First-principles data

At the DFT-r2SCAN level, AuCu [P4/mmm, tetragonal] (L1₀ structure) shows a QTAIM atomic charge of Au at the site neighbouring 8 Cu and 4 Au of -0.35 e and a QTAIM atomic charge of Cu at the site neighbouring 8 Au and 4 Cu of 0.35 e.